DFT results

HSE06 predicts that a near-interfacial O vacancy in the Al2O3/InP(001) heterostructure (In-terminated substrate) (3.3 Å into the amorphous Al2O3 from interface 2, the lower cation-terminated (001) face of InP against Al2O3, at a site bonded to 3 Al) (remark: one site in one model; one charge is only metastable; a nearby site is lower; a lower state of another sort isn't counted; includes a wider rearrangement of the stack; a lower structure may be missing; this method missed its lab check) has a transition level above valence band of InP (+2/+1) of 2.14 eV, a transition level below conduction band of InP (+2/+1) of -0.82 eV, a transition level above valence band of amorphous Al2O3 (+2/+1) of 3.60 eV, a transition level below conduction band of amorphous Al2O3 (+2/+1) of 1.83 eV, a transition level above valence band of InP (+2/0) of 1.55 eV and a transition level below conduction band of InP (+2/0) of -0.23 eV.